Calculated properties

We ran DFT-HSE06 on O at the Cl position in cubic Cs2NaBiCl6 (1 in 18) and found that its substitution energy is 2.3 eV. When Mg at the Ta position in rhombohedral TaS2 (R-3m) (1 in 8) is calculated with optB88-vdW (remark: doubtful: it includes the strain energy of another functional's geometry), the substitution energy is 0.2 eV.